reaction Al(CH3CH(CH2)CH3)* + H* → Al* + CH3CH(CH3)CH3* on Al-terminated D023-ZrAl3(110) / harmonic transition-state theory on rev-vdW-DF2 (remark: this method missed its lab check on barriers) / 200 °C forward rate constant per site at unit coverages, log10(k/s⁻¹) -6.1 / 300 °C forward rate constant per site at unit coverages, log10(k/s⁻¹) -2.7 / 400 °C forward rate constant per site at unit coverages, log10(k/s⁻¹) -0.4 / log10(k$_{rev}$/s⁻¹) at 300 °C, per site at unit coverages -3.9
bare IrO$_2$(110) surface, etch step *OH + *OH → *O + H2O(g) (H2O forming from OH and a neighbouring OH; once the site has reacted with 2 HCl), 1.20 nm^2 surface supercell / r²SCAN+rVV10 (remark: not checked against measurements; a better way to the gas may need less; a structure isn't fully relaxed; the initial surface may have a lower form) / overall barrier including desorption (largest rise from any state to a later one) 3.84 eV
the reaction SiH2CH3* → CH3* + SiH2* on Ni/Si-terminated NiSi(010) (axes b < a < c) / harmonic transition-state theory on optB88-vdW//rev-vdW-DF2 (remark: the same calculation in rev-vdW-DF2 missed its lab check on barriers; a bond is so stretched that an adsorbate may be little more than its pieces) / log10 of the rate constant of the forward reaction in s⁻¹ at 200 °C 3.7 / log10 of the rate constant of the forward reaction in s⁻¹ at 300 °C 5.3 / log10 of the rate constant of the forward reaction in s⁻¹ at 400 °C 6.4
amorphous mixed oxide of indium, gallium and zinc in the atomic proportions 2:3:1, In atom (with a share of the trapped electrons; neighbours O at 2.05, 2.16, 2.27 and 2.29 Å; nearest metal Ga at 2.57 Å; 3.15 Å from the defect) at interstitial H (charge -1; as a hydroxyl; nearest metals Ga at 2.3 Å, Zn at 2.5 Å, Zn at 2.8 Å, Ga at 2.9 Å and In at 2.9 Å) / r²SCAN ΔSCF (remark: not checked against measurements; a learned potential made the glass; it may ionize in a larger cell; metals trap two of the electrons, and in HSE06 such forms are almost never as stable as charge +1; without the cell's charged background, about 0.2 eV higher per unit of positive charge) / ΔE$_B$(In 3d) with respect to the pristine-film In average -0.91 eV
amorphous mixed oxide of indium, gallium and zinc in the atomic proportions 2:1:2, Zn atom (neighbours O at 2.03, 2.06, 2.19 and 2.50 Å; H at 1.57 Å; nearest metal Zn at 2.72 Å; 1.57 Å from the defect) at interstitial H (charge -1; as H on metal; nearest metals Zn at 1.6 Å, Ga at 2.9 Å, In at 3.0 Å, Zn at 3.0 Å and In at 3.5 Å) / DFT (r2SCAN) (remark: not checked against measurements; a learned potential made the glass; usually not the lowest form at this charge; without the cell's charged background, about 0.2 eV higher per unit of positive charge; with the core hole its sign may differ) / Zn 1s XPS binding energy shift (initial-state approximation) referenced to the mean of all Zn sites in the defect-free film 0.51 eV / initial-state Zn 1s core-level binding energy shift relative to the same atom in the defect-free structure -0.01 eV
C on Si's site with added F near the interface of SiO2 on the polar faces of 4H-SiC, 3.2 Å into the 4H-SiC from interface 1, the Si face, (0001), of 4H-SiC against SiO2 / hybrid DFT (HSE06) (remark: one site in one model; this method missed its lab check) / isotropic C$\bar{1}$3 hyperfine coupling of the atom with the largest spin density, charge state +2 116.2 MHz
amorphous In-Zn oxide (In:Zn = 1:3), O atom (bonded to 3 In and 1 Zn; 2.75 Å from the defect) at interstitial H (charge +1; as a hydroxyl; nearest metals Zn at 2.2 Å, Zn at 2.5 Å, In at 2.7 Å, In at 2.8 Å and Zn at 2.8 Å) / HSE06 on r²SCAN geometries (remark: such values missed their lab check; a learned potential made the glass) / nuclear quadrupole coupling constant C_Q of ¹⁷O 2.20 MHz
hafnon (hafnium silicate), lanthanum–vacancy complex (La$_{Hf}$–V$_{O}$), charge -2, spin 1/2, about Cs symmetry, nucleus: Hf with 8 O at 2.09 to 2.35 Å, 3.54 Å from the atom with the most spin / hybrid DFT (HSE06) (remark: hardly checked against measurements for such a metal; the orbital term is left out, and may be large; the isotropic part lacks core polarization) / isotropic hyperfine coupling constant of ¹⁷⁷Hf 10.6 MHz / ¹⁷⁷Hf dipolar HFC A$_{dip}$ (A∥ = A$_{iso}$ + 2A_dip) -0.35 MHz
cubic yttrium oxide, germanium incorporated on the yttrium sublattice, charge 0, spin 1/2, on the Y site with 6 O at a mean 2.28 Å, about C3 symmetry, nucleus: Y with 6 O at 2.27 to 2.32 Å, 5.45 Å from the atom with the most spin, mean of 3 alike / r²SCAN on HSE06 geometries (remark: this charge is never the stable one; the isotropic part lacks core polarization) / ⁸⁹Y Fermi contact coupling a$_{iso}$ -1.06 MHz / axial component b of the ⁸⁹Y hyperfine tensor (where A∥ = a + 2b) -0.04 MHz
MoCl$_4$F + HF → MoCl$_3$F$_2$ + HCl TS (protolysis, gas phase), reaction path with spin multiplicity 2 / ωB97X-D3(BJ) / H-Cl distance (forming bond) 1.47 angstrom / MBO of the forming H–Cl bond 0.60
amorphous mixed oxide of indium, gallium and zinc in the atomic proportions 1:2:1, Ga atom (bonded to 4 O at 1.82 to 1.89 Å) (the highest in coupling of 3 such), defect-free, melt-quenched sample 6 / DFT (r2SCAN) (remark: such values missed their lab check; a learned potential made the glass) / NQCC C_Q for Ga-71 24.2 MHz / electric field gradient asymmetry parameter 0.29
ordered AlSb$_{0.125}$As$_{0.875}$ [F$\bar{4}$3m], rhodium incorporated on the aluminum sublattice, ordered-alloy host, Wyckoff position 16e, coordinated by 3 As and 1 Sb (mean bond length 2.49 Å) / r²SCAN with HSE06 band edges (remark: less sure for a partly filled d or f shell; a charge may not be stable) / (2+/1+) double donor level above the valence band 0.16 eV / (2+/1+) double donor level below the conduction band 1.49 eV